Simulation summary

Al2B3P5 (Imm2); r2SCAN; Voigt–Reuss–Hill shear modulus 95.79 GPa; Young's modulus (Voigt–Reuss–Hill average) 228.4 GPa; Poisson's ratio (Hill) 0.192; estimated Vickers hardness (empirical correlation) 14.46 GPa; polycrystalline longitudinal sound velocity 9.633 km/s